Simulation summary

compound & symmetry & system & functional & remark & average electron effective mass [m_0] \\
\hline
Cu$_{2}$LaO$_{4}$Y & P$\bar{3}$m1, no. 164 & - & PBEsol & - & 0.85 \\
Al$_{4}$As$_{3}$InP$_{2}$ & Imm2, no. 44 & - & LAK & - & 0.40 \\
Li$_{3}$Se$_{4}$Ta & P$\bar{4}$3m, no. 215 & - & rMGGAC & - & 1.74 \\
Sn3SeS5 & R3 & - & LDA & - & 0.39 \\
AgCd2AlSe4 & I-42m & - & PBEsol & - & 0.09 \\
Al$_{2}$As$_{4}$BGa & R3m, no. 160 & - & LDA & - & 0.10 \\
MgS$_{6}$Zn$_{5}$ & C2/m, no. 12 & - & PBEsol & doubtful: two programs disagree under PBEsol & 0.54 \\
MgIn2GeO6 & R3 & - & r²SCAN & - & 0.26 \\
Ge$_{3}$N$_{4}$O$_{2}$Si & P1, no. 1 & - & r²SCAN+D3(BJ)-ATM & - & 0.37 \\
Au$_{2}$K$_{2}$SSe$_{3}$ & Amm2, no. 38 & - & HLE17 & doubtful & 0.87 \\
BiK$_{2}$Mg$_{2}$P & P4mm, no. 99 & - & r²SCAN+D4 & - & 0.17 \\
BaTeWO6 & P3 & - & LDA & - & 3.16 \\
CsAcTeSe & R3m & - & MGGAC & - & 0.60 \\
O$_{8}$P$_{2}$SrZr & P$\bar{3}$m1, no. 164 & - & PBEsol & - & 0.74 \\
Ag$_{2}$CdGeS$_{2}$Se$_{2}$ & P1, no. 1 & - & r²SCAN & - & 0.13 \\
MgBe2F6 & P-31m & - & rMS-RPBEl & - & 0.58 \\
InO$_{3}$Sc & R32, no. 155 & - & PBEsol & - & 0.35 \\
Br$_{2}$Cl$_{2}$Li$_{2}$Mg & Cmmm, no. 65 & - & HSE06 & - & 0.34 \\
GaO$_{3}$Si & P$\bar{3}$1m, no. 162 & - & PBEsol & - & 0.37 \\
S$_{2}$Sc$_{2}$Te & Immm, no. 71 & - & r²SCAN & - & 0.72 \\
Ca$_{3}$SeTe$_{2}$ & Immm, no. 71 & - & r²SCAN+rVV10+SOC & doubtful & 0.37 \\
RbSe$_{2}$Ta & P$\bar{6}$m2, no. 187 & - & PBEsol & - & 0.53 \\
CaMgSe$_{2}$ & P4/mmm, no. 123 & - & PBEsol & - & 0.28 \\
ZnAlBO4 & I-4 & - & LDA+U & - & 0.45 \\
Ag$_{2}$F$_{6}$RbRh & R$\bar{3}$, no. 148 & - & PBEsol & - & 0.56 \\
CsCdYF6 & P312 & - & HSE06 & - & 0.63 \\
I$_{4}$KLi$_{2}$Rb & Amm2, no. 38 & - & LDA & - & 0.29 \\
CaMg$_{2}$Sb$_{2}$ & P$\bar{3}$m1, no. 164 & +3% biaxial strain parallel to (0001), zero out-of-plane strain & LDA & - & 0.29 \\
Cu$_{2}$GaO$_{4}$Sc & P$\bar{3}$m1, no. 164 & superlattice with a 1 + 1 repeat & r²SCAN & - & 0.49 \\
As$_{2}$CdP$_{2}$Sn$_{2}$Zn & C2, no. 5 & - & TASK & - & 0.08 \\
Al3B2As5 & Imm2 & - & BEEF-vdW & - & 0.32 \\
Al$_{3}$As$_{3}$InSb & P3m1, no. 156 & - & r²SCAN & - & 0.12 \\